compound  case  method  remark  Gibbs energy rise at 25 °C (between the two points that set ωB97M-V's barrier) [kJ/mol]
the aqueous cleavage of the Sn-O bond of Sn(OH)3-OZn(OH)(H2O)2 (a cluster model of an oxide of In, Ga, Zn or Sn, such as IGZO or ITO) by oxalic acid  3 further explicit waters, etchant at 1 mol/L, a path on which the metal first binds the new group  B3LYP-D4/C-PCM  this method missed its lab check; the metal has fewer neighbors than in many solids, so may react far more easily than its film; the metal may hold too few waters; ωB97M-V's barriers on metals are below measured ones; forms with a further bridge, which can be much lower, were left out  86.7
germanium-silicon bond oxidation by an aqueous etchant of H2O2 plus NH3 in the GeH(SiH3)(OH)-SiH3 cluster used to model SiGe  3 additional explicit water molecules, 1 M preassociated etchant, stepwise oxidation  B3LYP-D4/C-PCM  this method missed its lab check; ωB97M-V's barriers for Ge and SiGe are far above those from measured etch rates  50.1
the aqueous oxidation of the Si-Si bond of SiH(OH)-SiH2 in the ring SiH(OH)(SiH2)5 (a cluster model of amorphous silicon) by H2O2  3 further explicit waters, etchant at 1 mol/L, multistep oxidation  B3LYP-D4/C-PCM  this method missed its lab check  96.5
aqueous cleavage of the Si-N bond of Si(OSiH3)3-NHSiH3 (a cluster model of silicon oxynitride) by HO2⁻ (keeping its O-O bond)  microsolvated by 3 extra waters, 1 mol/L etchant, associative route  B3LYP-D4/C-PCM  this method missed its lab check; ωB97M-V's Si-N barriers are far below those from measured etch rates  38.1
aqueous-phase reaction of F⁻ with the hafnium silicate model cluster SiF3–OHf(OH)3 that breaks the Si–O bond  microsolvated by 3 extra waters, 1 mol/L etchant, associative route  B3LYP-D4/C-PCM  this method missed its lab check; the metal has fewer neighbors than in many solids, so may react far more easily than its film; the metal may hold too few waters; forms with a further bridge, which can be much lower, were left out  39.0
the aqueous cleavage of the Hf-O bond of HfF3-OHf(OH)3 (a cluster model of HfO2) by HCl  3 further explicit waters, etchant at 1 mol/L, its parts already together, a path on which the metal first binds the new group  B3LYP-D4/C-PCM  this method missed its lab check; the metal has fewer neighbors than in many solids, so may react far more easily than its film; the metal may hold too few waters; ωB97M-V's barriers on metals are below measured ones; forms with a further bridge, which can be much lower, were left out  58.5
H3O⁺-mediated Ge–Si bond hydrolysis in GeH(OH)2–SiH3 (SiGe cluster model) in aqueous solution  extra explicit H2O: 3, etchant: 1 mol/L, mechanism: dissociative  B3LYP-D4/C-PCM  this method missed its lab check; probably too high, as the hydronium must stay beside the bond; ωB97M-V's barriers for Ge and SiGe are far above those from measured etch rates  203.3
attack of the F⁻ ion on Si(SiH3)3–Cl (a cluster mimicking halogen-etched silicon) with Si–Cl bond cleavage under aqueous conditions  microsolvated with 1 extra H2O, 1 mol·L⁻¹ etchant, associative (via adduct)  B3LYP-D4/C-PCM  this method missed its lab check; rough, as its top isn't a saddle; with so few waters the barrier may be far off  31.0
wet-etch step in which HF and H3O⁺ in water jointly break the In-N bond of the InN cluster model InCl2(H2O)-NHIn(OH)2(H2O)  pathway with the new ligand coordinating to the metal first, 3 additional explicit waters, preformed etchant complex at 1 mol/L  B3LYP-D4/C-PCM  this method missed its lab check; the metal has fewer neighbors than in many solids, so may react far more easily than its film; the metal may hold too few waters; ωB97M-V's barriers on metals are below measured ones; forms with a further bridge, which can be much lower, were left out  75.8
NH2O⁻-induced Ge–Ge cleavage of Ge(GeH3)3-GeH3 in water (cluster model for Ge)  adduct-free direct pathway, 1 M etchant, 3 added explicit waters  B3LYP-D4/C-PCM  this method missed its lab check; ωB97M-V's barriers for Ge and SiGe are far above those from measured etch rates  132.0
Si–N bond cleavage by aqueous H2F3⁻ in the silicon nitride cluster model Si(NHSiH3)(NH2)2-NHSiH3  microsolvated by 3 extra waters, 1 mol/L etchant, associative route  B3LYP-D4/C-PCM  this method missed its lab check; probably overstates the barrier, as another protonated group would leave first; ωB97M-V's Si-N barriers are far below those from measured etch rates  49.6
aqueous Si(OSiH3)F2-OSiH3 + HF reaction (Si–O cleavage, SiO2 cluster model)  microsolvated by 2 extra waters, 1 mol/L etchant, associative route  B3LYP-D4/C-PCM  this method missed its lab check  53.6
aqueous cleavage of the Si-O bond of SiF3-OAl(OH)3⁻ (a cluster model of a silicate of Al) by water (helped by H3PO4)  microsolvated by 3 extra waters, 1 mol/L etchant, associative route  B3LYP-D4/C-PCM  this method missed its lab check; the vibrations don't confirm a saddle; the metal has fewer neighbors than in many solids, so may react far more easily than its film; the metal may hold too few waters; forms with a further bridge, which can be much lower, were left out  45.0
the aqueous cleavage of the Si-Si bond of SiF-Si at a corner of a ten-atom cage cut from silicon and capped with H, as on a (111) face (a cluster model of silicon) by HF2⁻ with NH4⁺  3 further explicit waters, etchant at 1 mol/L, its parts already together, associative path  B3LYP-D4/C-PCM  this method missed its lab check  100.7
aqueous cleavage of the Si-O bond of Si(CH3)2-O in the ring Si(CH3)2O(SiH2O)3 (a cluster model of a low-k organosilicate) by water  in neat water with 3 additional explicit waters, direct route without adduct formation  B3LYP-D4/C-PCM  this method missed its lab check  139.0
the aqueous cleavage of the Si-N bond of Si(OH)F2-NHSiH3 (a cluster model of silicon nitride) by HO2⁻ (keeping its O-O bond)  3 further explicit waters, etchant at 1 mol/L, associative path  B3LYP-D4/C-PCM  this method missed its lab check; a deeper minimum may come first, from which it would be higher; ωB97M-V's Si-N barriers are far below those from measured etch rates  37.7
Si–O bond cleavage by H2O in the titanium silicate cluster Si(OH)3-OTi(OH)3 in aqueous solution  associative mechanism, in pure water, 3 extra water molecules treated explicitly  B3LYP-D4/C-PCM  this method missed its lab check; the metal has fewer neighbors than in many solids, so may react far more easily than its film; the metal may hold too few waters; forms with a further bridge, which can be much lower, were left out  74.7
aqueous-phase hydrolysis of the Si-O linkage by water in the Si(OSiH3)2(OH)-OH cluster representing SiO2  associative mechanism, in pure water, 3 extra water molecules treated explicitly  B3LYP-D4/C-PCM  this method missed its lab check  93.1
aqueous OH⁻ etching of the Si-O bond of Si(OH)3-OH  microsolvated by 4 extra waters, 1 mol/L etchant, associative route  B3LYP-D4/C-PCM  this method missed its lab check  63.9
reaction of the NH2O⁻ anion with SiH3–GeH3 (model compound for SiGe) that cleaves the Si–Ge linkage in water  microsolvated by 3 extra waters, 1 mol/L etchant, associative route  B3LYP-D4/C-PCM  this method missed its lab check; ωB97M-V's barriers for Ge and SiGe are far above those from measured etch rates  55.4